compound	symmetry	case	method	remark	result
clean AlN (10-10)	-	reaction Ga(CH3)3(g) → Ga(CH3)2* + CH3* (dissociative adsorption; Ga(CH3)2 goes to the N atom and CH3 to the Al atom) at two bonded surface atoms (bare Al and bare N), lateral cell area of 1.23 nm²	r2SCAN+rVV10	-	Ga-N bond length of the newly formed bond in the product 1.92 Å; C-Al bond length of the newly formed bond in the product 2.00 Å
H-transfer step from adsorbed RuH(PF3)4 to the Ru(0001) surface, RuH(PF3)4* → Ru(PF3)4* + H*	-	-	optB88-vdW//rev-vdW-DF2	this method puts whole depositions too far uphill; a bond is so stretched that an adsorbate may be little more than its pieces	ΔE_rxn (species adsorbed separately) -0.34 eV
aqueous conversion of [SiF(OH)4]⁻ (trigonal bipyramidal, singlet) to [SiOF(OH)2]⁻ (tetrahedral, singlet)	-	any H2O consumed or released counted as liquid water	PBE0-D3(BJ)/SMD//B3LYP-D4 with no outer waters	not checked against measurements	standard ΔG at 25 °C 2.4 kJ/mol
HfZrO4	P21	C on O's site, an ordered alloy, on the 2a site with 2 Zr + 2 Hf + 4 O neighbours at a mean 2.38 Å	HSE06	this charge state isn't settled	d_min(C–O), q = +6 1.37 Å; carbon displacement from the lattice site in the +6 charge state 1.88 Å; d_min(C–O), q = +4 1.41 Å; carbon displacement from the lattice site in the +4 charge state 1.44 Å; d_min(C–O), q = +3 1.39 Å; carbon displacement from the lattice site in the +3 charge state 1.53 Å